First-principles data

| Crystal | Space group | System | Theory | Remark | Result | experiment |
|---|---|---|---|---|---|---|
| Hf₃Si₃N₈ | P6̄, no. 174 | - | PBE | - | hole mass (harmonic mean over directions) 3.236 m_e | - |
| AlB₃N₄ | Pmm2, no. 25 | external pressure of 6 GPa | vdW-DF2 | doubtful | hole mass (harmonic mean over directions) 1.221 m_e | - |
| TaNb₂VO₁₀ | P4̄, no. 81 | -1.2% (001) biaxial strain | PBE | - | hole mass (harmonic mean over directions) 1.821 m_e | - |
| SnSiC2 | P3m1 | P3m1 order with 38% unlike pairs | PBEsol | - | hole mass (harmonic mean over directions) 0.553 m_e | - |
| LiOH | P4/nmm, no. 129 | under biaxial strain of +2% in the (001) plane, other dimensions fixed | r2SCAN+D3(BJ) | - | hole mass (harmonic mean over directions) 1.899 m_e; energy relative to the unstrained cell 1.476 meV/atom; mean in-plane stress, positive in tension 2.146 GPa | - |
| double perovskite LiLa₂TaO₆ | - | +2% (001) biaxial strain | PBE | - | hole mass (harmonic mean over directions) 1.991 m_e | - |
| Ca₂ScNbO₆ | Pmm2, no. 25 | - | PBEsol | doubtful | hole mass (harmonic mean over directions) 1.562 m_e | - |
| La₃AlO₆ | Cm, no. 8 | - | PBEsol | doubtful | hole mass (harmonic mean over directions) 1.929 m_e | - |
| scheelite-type NaO₄I | - | +1.5% (001) biaxial strain | optB88-vdW | doubtful | hole mass (harmonic mean over directions) 4.047 m_e | - |
| PbZnSe₂ | R3m, no. 160 | - | PBE | - | hole mass (harmonic mean over directions) 0.525 m_e | - |
| 10H-ZnS | - | +1.5% (0001) biaxial strain | PBEsol | - | hole mass (harmonic mean over directions) 0.363 m_e | unstrained ZnS (phase not stated): hole mass 0.59 m_e |
| Ga2Al2PAs3 | P-4m2 | -1% biaxial strain in the (001) plane | PBEsol | - | hole mass (harmonic mean over directions) 0.192 m_e; energy relative to the unstrained cell 1.636 meV/atom; mean in-plane stress, positive in tension -1.200 GPa | - |